Simulation summary

| Crystal | Symmetry | System | Functional | Remark | Result |
|---|---|---|---|---|---|
| CsNa₂RbS₂ | P4mm | Pb dopant on a Na site, substitution level 1/8 | r²SCAN | - | total magnetic moment per cell 1 μB; maximum local spin moment 0.256 μB |
| BaH₆IrNa | F4̄3m | Ti dopant on an Ir site, substitution level 1/4 | r²SCAN | - | total magnetic moment per cell 0.999 μB; maximum local spin moment 0.756 μB |
| hafnium germanate | C2/c | Rh dopant on a Ge site, substitution level 1/4 | MVS | - | total magnetic moment per cell 1.034 μB; maximum local spin moment 0.641 μB |
| BiIrO₈Sc₂ | Cmmm | neutral antisite Bi on the Sc sublattice, supercell of 24 atoms | r²SCAN+D3(BJ) | not the ground state; doubtful: the moment doesn't fit the electron count, so bands are partly filled on this k-mesh | total magnetic moment per cell 2.583 μB; maximum local spin moment 0.743 μB |
| MgB2S4 | I4/m | neutral Mg vacancy, 56-atom cell | LDA | doubtful | total magnetic moment per cell 0.410 μB; maximum local spin moment 0.061 μB |
| LuBiO3 | Pnma | Ti substituting for Bi, 25% Ti | r²SCAN+D3(BJ)-ATM | - | total magnetic moment per cell 1 μB; maximum local spin moment 0.143 μB |
| BeMgP₄Si₂ | I4̄ | Sb dopant on a Si site (site 2 of 2), substitution level 1/10 | LDA | doubtful | total magnetic moment per cell 0.370 μB; maximum local spin moment 0.031 μB |
| chalcopyrite silver indium sulfide | I4̄2d | Mo dopant on an In site, substitution level 1/8 | r²SCAN | - | total magnetic moment per cell 1.073 μB; maximum local spin moment 0.847 μB |
| AgTlI2 | I4/mcm | neutral I interstitial, 32-atom cell | PBEsol | - | total magnetic moment per cell 1 μB; maximum local spin moment 0.261 μB |
| Ruddlesden-Popper Ba2SnO4 | I4/mmm | Ag substituting for Sn, 1 in 5 | r²SCAN | - | total magnetic moment per cell 1 μB; maximum local spin moment 0.331 μB |
| VSe | Cmcm | Co substituting for V, 1 in 16 | mBEEF | - | total magnetic moment per cell 0.000 μB; maximum local spin moment 2.543 μB |
| AlGa₃In₄P₈ | Pm | neutral missing In atom (site 1 of 4), supercell of 32 atoms | r²SCAN+D3(BJ)-ATM | doubtful | total magnetic moment per cell 1 μB |
| titanite-type AlCaFO₄Si | - | Bi dopant on a Si site, substitution level 1/4 | PBEsol+D3(BJ) | - | total magnetic moment per cell 1 μB; maximum local spin moment 0.164 μB |
| ScHfCoZn | P4mm | Zr substituting for Hf, 25% Zr | HSE06 | doubtful | total magnetic moment per cell 4.393 μB; maximum local spin moment 1.775 μB |
| zirconium trisulfide | P2₁/m | Fe dopant on a S site (site 1 of 3), doped with 8.33% iron | rVV10 | - | total magnetic moment per cell 2 μB; maximum local spin moment 2.132 μB |
| Al3PAs2 | Pm | neutral As vacancy (site 3 of 4), 48-atom cell | LDA | - | total magnetic moment per cell 1 μB; maximum local spin moment 0.371 μB |